First-principles data

At the DFT-HSE06 level, monoclinic BC2NaO6 (C2, #5) shows a minimum linear compressibility normalized by volumetric compressibility (β_min/βV) of -40.8 % and a minimum single-crystal shear modulus G_min of 0.8 GPa.